Computed values

With r2SCAN+rVV10, we obtain for orthorhombic Zn2PCl (Pmc21, No. 26) a pressure derivative of the average refractive index (dn/dP) of 10.92 10⁻³ per GPa, a highest photoelastic stress coefficient of 26 per TPa, a largest longitudinal-mode acousto-optic figure of merit of 9.64 10⁻¹⁵ s³/kg and a max. Brillouin FOM (n⁷p²/ρv) of 376.4 10⁻⁹ m² s/kg.

Calculations on cubic K2AgAsCl6 (Fm-3m, No. 225) with DFT-HSE06 yield a computed direct gap E_g^dir of 3.27 eV, a calculated density of 2.84 g cm⁻³ and a decomposition energy ΔE_d (compound minus competing phases) of 48 meV per atom.